DFT results

Cu2IrMg (P4/mmm) | PBEsol | wavenumber of the lowest-lying optical phonon at the Brillouin zone centre (negative if imaginary) 159.9 cm⁻¹
Sc2RhZn (P4/mmm) | r2SCAN | wavenumber of the lowest-lying optical phonon at the Brillouin zone centre (negative if imaginary) 120.5 cm⁻¹